DFT results

* amorphous-state HfOF2, reaction Hf* + 4 F* + 2 NH3(g) → Hf vacancy + HfF4(NH3)2(g) at a top Hf atom (originally bonded to 6 F), 1.39 nm² cell: ωB97M-V//r2SCAN+rVV10 (remark: not checked against measurements; one site of one small amorphous model) overall reaction energy per atom removed 1.03 eV
* chlorinated monoclinic HfO2(-111), with 9.2 Cl per nm², reaction Hf(CF3COO)2* + 2 Cl* → Hf vacancy + HfCl2(CF3COO)2(g) at a top Hf atom (originally bonded to 4 O and 3 Cl), 1.31 nm² cell: rev-vdW-DF2//r2SCAN+rVV10 (remark: not checked against measurements; includes the strain of a crowded layer; may include a rearrangement of the surface) desorption energy (E_des) of the etch product 2.46 eV
* atomic H adsorbed on Si-terminated NbSi2(10-12) precovered with 13.7 O per nm², 1.53 nm² cell: rev-vdW-DF2 (remark: the surface itself rearranges; the layer rearranges into a lower form than its reference; may include a further rebuilding of the surface) d_min(H–Si), adsorbate H to surface Si 1.61 Å, d_min(H–Nb), adsorbate H to surface Nb 1.95 Å
* Mn-for-Co substitution at the coincidence-site-lattice interface of CoSi2(111) (Si-terminated) and Ru(0001), one solute atom per 0.86 nm², matched at 7:13 surface cells, rotated by 5.2°, Ru strained by 2% and 2%: RPBE (remark: the same calculation in r2SCAN missed its lab check; an idealized interface, with no sites tried inside the Ru; the conductor would break within itself first) Rice-Wang change in work of separation per solute atom, solute on the Ru fracture surface (negative if embrittling) 1.46 eV
* the reaction WOF4* → WF4* + O* on Si-terminated tetragonal WSi2(112) precovered with 14.5 Si per nm², 1.24 nm² cell: RPBE//rev-vdW-DF2 (remark: an adsorbed state may be short-lived; the search may have missed a lower arrangement of the layer; only an estimate, as no saddle converged) barrier height from the adsorbed reactant to the transition state 1.00 eV
* amorphous phase of In-Ga-Zn-O with 1:4:1 cation stoichiometry, O atom (bonded to 3 In; 3.41 Å from the defect) at interstitial H (charge +1; as a hydroxyl; nearest metals Zn at 2.4 Å, Ga at 2.5 Å, Ga at 2.5 Å, In at 2.7 Å and In at 2.8 Å): r2SCAN (remark: not checked against measurements; a learned potential made the glass; without the cell's charged background, about 0.2 eV higher per unit of positive charge; with the core hole its sign may differ) initial-state O 1s core-level shift (CLS) from the mean O binding energy in the defect-free film -0.43 eV, change in the atom's initial-state O 1s binding energy on introducing the defect 0.27 eV
* amorphous In-Ga-Zn oxide (In:Ga:Zn = 5:1:3), O atom (bonded to 3 In; 3.26 Å from the defect) at interstitial H (charge -1; as H on metal; nearest metals In at 1.8 Å, In at 1.9 Å, Zn at 2.7 Å, Zn at 3.4 Å and In at 3.4 Å): r2SCAN (remark: not checked against measurements; a learned potential made the glass; usually not the lowest form at this charge; includes a lasting rearrangement of the glass; without the cell's charged background, about 0.2 eV higher per unit of positive charge; with the core hole its sign may differ) initial-state O 1s core-level shift (CLS) from the mean O binding energy in the defect-free film -0.35 eV, change in the atom's initial-state O 1s binding energy on introducing the defect 0.00 eV
* F-terminated m-HfO2(-111) (18.3 F nm⁻²), reaction Hf(CF3COO)* + F* + CF3COOH(g) → Hf(CF3COO)2* + HF(g) at a top Hf atom (originally bonded to 6 F; already out on the surface, 6.3 Å from its lattice site), in a rebuilt form of the surface, 1.31 nm² cell: HSE06-D3(BJ)//r2SCAN+rVV10 (remark: not checked against measurements; the surface has many rebuilt forms, and lower ones may exist; the surface is metastable, as it has a lower form) energy of reaction for ligand uptake -0.50 eV
* formation of Mo(HCOO)(OH)Cl4 from MoOCl4 and HCOOH via gas-phase addition: ωB97X-D3(BJ) (remark: a species has a lower, rearranged form) reaction entropy ΔSr (298 K, 1 bar) -150.1 J/(mol K), ZPE contribution to the enthalpy of reaction -0.3 kJ/mol
* gas-phase dissociative ionization e⁻ + GaH(NMe2)2 → GaH(NMe2) + NMe2⁺ (rearranged) + 2 e⁻: r2SCAN-D4//ωB97X-D3(BJ) (remark: not checked against measurements) thermochemical threshold at 0 K 8.91 eV
* C substituting for O near the a-HfO2/a-In3GaZn2O8 interface, 0.5 Å into the amorphous In3GaZn2O8 from interface 1: r2SCAN (remark: one site in one model; a metastable level in HSE06; the glass itself may hold the carrier; includes a wider rearrangement of the stack; the same calculation in HSE06 missed its lab check) Fermi level above the amorphous In3GaZn2O8 VBM at which charge states +3 and +2 have equal formation energy 0.80 eV
* SiMe3Cl adsorbed on bare tetragonal SrTiO3(001), TiO2-ended, coverage 0.83 per nm², reacted: split into SiC3H9 (on O and Ti) and Cl (on Ti), 1 Si-Cl bond opened: RPBE-D3//r2SCAN+rVV10 (remark: not checked against measurements; the real surface's reconstruction is left out; other products may be lower) reactive adsorption energy E_ads vs. gas-phase adsorbate (more negative = stronger binding) -1.90 eV
* wurtzite GaN [P63mc], Fe on Ga's site next to Ge on Ga's site, charge 0, spin 2, about C1 symmetry, nucleus: Ga with 4 N at 1.90 to 2.00 Å, 3.17 Å from the atom with the most spin: DD-PBE0 on HSE06 geometries (remark: the sign means little, as η is near 1) ⁶⁹Ga quadrupole coupling constant 17.7 MHz
* reaction Ti(N(CH3)2)2Cl2* → Ti(N(CH3)2)Cl2* + N(CH3)2* on Si-terminated C54-TiSi2(111) precovered with 8.8 Si per nm², 1.36 nm² cell: harmonic transition-state theory on r2SCAN+rVV10//rev-vdW-DF2 (remark: the same calculation in rev-vdW-DF2 missed its lab check on clean surfaces' barriers; DFT didn't follow the whole path; may be too fast, as any rise to the separated fragments isn't counted) log10 of the forward rate constant in s⁻¹ at 200 °C 9.4, log10 of the forward rate constant in s⁻¹ at 300 °C 9.9, log10 of the forward rate constant in s⁻¹ at 400 °C 10.2, log10 of the reaction probability per gas-surface collision at 300 °C -1.3
* rutile SnO2 [P42/mnm], Y on Sn's site, charge +1, spin 1, about C2v symmetry, nucleus: Sn with 6 O at 2.04 to 2.08 Å, 4.76 Å from the atom with the most spin, mean of 4 alike: PBEsol on HSE06 geometries (remark: not a gapped ground state in this method) ∫(ρ↑ − ρ↓) dV over the atom's Voronoi cell -0.001 electrons
* parallel GaSe bilayer in AbbA AbbA stacking, at -4% biaxial strain, sites lettered from the bottom, anions in capitals: rev-vdW-DF2 (remark: not checked against measurements; sensitive to the choice of valence shells) sliding energy measured from the AbbA BccB registry 56.06 meV per unit cell, van der Waals gap (distance between facing atomic planes) 3.854 Å
* amorphous W39Si23N38 with one added La atom, relaxed from the largest voids, mean over sites: RPBE on r2SCAN geometries (remark: not checked against measurements; a learned potential made the glass; the glass settled further at some sites; an estimate, as the glass settled further at some sites) heat of solution relative to bulk La -1.88 eV
* Co [#225], in tension along [111], other stresses relaxed: r2SCAN (remark: the same calculation in PBEsol missed its lab check; the functionals may not fail in the same way; in PBEsol an instability sets in before the peak) theoretical tensile strength, taken at the first true-stress peak 36.3 GPa
* amorphous In-Ga-Zn oxide (In:Ga:Zn = 2:1:3), In atom (neighbours O at 2.01, 2.09, 2.09 and 2.11 Å; nearest metal In at 3.11 Å; 2.25 Å from the defect) at an O vacancy (charge +2; the missing O was bonded to 2 In and 2 Zn; nearest metals Zn at 2.1 Å, In at 2.3 Å, In at 2.3 Å, Zn at 2.4 Å and Zn at 3.5 Å): r2SCAN (remark: not checked against measurements; a learned potential made the glass; without the cell's charged background, about 0.2 eV higher per unit of positive charge; with the core hole its sign may differ) initial-state In 1s core-level shift (CLS) from the mean In binding energy in the defect-free film 0.60 eV, change in the atom's initial-state In 1s binding energy on introducing the defect 0.69 eV
* amorphous In-Ga mixed oxide with a molar In-to-Ga ratio of 1:1, Ga atom (bonded to 4 O; 2.61 Å from the defect) at interstitial H (charge +1; as a hydroxyl; nearest metals Ga at 2.5 Å, In at 2.6 Å, Ga at 2.6 Å, Ga at 2.7 Å and In at 2.8 Å): HSE06 on r2SCAN geometries (remark: such values missed their lab check; a learned potential made the glass; includes a lasting rearrangement of the glass) ⁷¹Ga C_Q 7.7 MHz
* hydroxylated β-Ga2O3(010), with 5.8 terminal OH and 5.8 bridging OH per nm², reaction O-GaMe2* + H2O2 → O-GaMe(OMe)* + H2O (oxidant's insertion; following O-H* + GaMe3 → O-GaMe2* + CH4; the grafted Ga is bonded to one O and one OH of the surface), 1.37 nm² cell: transition-state theory on RPBE//r2SCAN+rVV10 (remark: not checked against measurements) log10(rate/s⁻¹) per free site from the gas at 1 Torr, 100 °C -11.5, log10(rate/s⁻¹) per free site from the gas at 1 Torr, 200 °C -8.9, log10(rate/s⁻¹) per free site from the gas at 1 Torr, 300 °C -7.2, log10(rate/s⁻¹) per free site from the gas at 1 Torr, 400 °C -6.0, log10 of the rate constant in s⁻¹ from the adsorbed state at 100 °C -0.9
* Al diffusion along the Σ19 (116)[1-10] symmetric tilt grain boundary in bcc Mo: PBEsol (remark: the same calculation in r2SCAN missed its lab check; may depend on the cell's width; a lower path may exist) activation energy Q for diffusion parallel to [33-1], incl. any defect formation 3.32 eV, minimum activation energy over directions, referenced to bulk diffusion -2.81 eV, lowest grain-boundary diffusion activation energy relative to bulk, including the segregation energy -3.40 eV
* gaseous MgCpPh⁺, doublet, cation of: (cyclopentadienyl)(phenyl)magnesium: ωB97X-D3(BJ) energy of zero-point vibrations 4.764 eV
* amorphous In-Zn mixed oxide with a molar In-to-Zn ratio of 1:2, O atom (bonded to 4 Zn; 3.65 Å from the defect) at an O vacancy with one H 3.9 Å away (charge -1; as H on metal; the missing O was bonded to 1 In and 3 Zn; the metals nearest to the vacant site are In at 1.7 Å, Zn at 1.8 Å, In at 2.4 Å, In at 2.5 Å and Zn at 3.2 Å): HSE06 on r2SCAN geometries (remark: such values missed their lab check; a learned potential made the glass; it may ionize in a larger cell; metals trap two of the electrons, and in HSE06 such forms are almost never as stable as charge +1; includes a lasting rearrangement of the glass) electric quadrupole coupling constant C_Q of the O-17 nucleus 1.42 MHz